Simulation summary

| crystal | space group | theory | result |
|---|---|---|---|
| C<sub>16</sub>H<sub>10</sub>CuN<sub>12</sub> | P-1 | r²SCAN+rVV10 | magnetic moment 0.03 Bohr magnetons per atom |
| K4Cu3MgF12 | Cmmm | r²SCAN | μ_0M_s 0.14 T; Fermi-level spin polarization -100 % |
| C<sub>2</sub>H<sub>5</sub>N<sub>4</sub>O<sub>3</sub>PZn | P2<sub>1</sub>/c | r²SCAN with spin–orbit coupling | SOC-induced valence-band spin splitting 0.00 meV; k-linear spin-splitting coefficient of the valence band 0.00 eV Å; conduction-band spin splitting Δ<sub>c</sub> 0.00 meV; coefficient α of the linear-in-k spin splitting in the conduction band 0.00 eV Å |
| Ir1 Y4 | I4/m | r²SCAN | shortest Y–Ir bond length 2.95 Å |
| Cu1 Ga1 Sc4 | Cm | r²SCAN | ρλ along the worst axis 88.3 ×10⁻¹⁶ Ω m²; current spin polarization -5 % |
| Ir1 La1 Sn1 | P-62m | r²SCAN | unscreened Drude plasma energy 2.72 eV; minimum principal-axis bare plasma energy ħω_p,min 2.62 eV; energy of the lowest-lying plasmon 13.69 eV; solar absorptance at zero transmittance 50 %; luminous transmittance T<sub>lum</sub> for a 10 nm thin film 24 %; width of the hyperbolic region 0.00 eV |
| C<sub>14</sub>H<sub>4</sub>N<sub>4</sub>F<sub>6</sub> | P-1 | r²SCAN+rVV10 | average partial charge on carbon by Bader partitioning 0.61 e; average partial charge on hydrogen by Bader partitioning 0.13 e; average partial charge on nitrogen by Bader partitioning -1.24 e; average partial charge on fluorine by Bader partitioning -0.68 e |
| Ag2 Zn1 | P-3m1 | r²SCAN | V<sub>zz</sub>(Ag) -2.05 ×10²¹ V/m²; Ag quadrupolar asymmetry parameter η<sub>Q</sub> 0.00; V<sub>zz</sub>(Zn) 2.98 ×10²¹ V/m²; Zn quadrupolar asymmetry parameter η<sub>Q</sub> 0.00; Zn quadrupolar coupling constant C<sub>Q</sub> (absolute value) 8.78 MHz; highest-frequency Zn NQR line 2.63 MHz |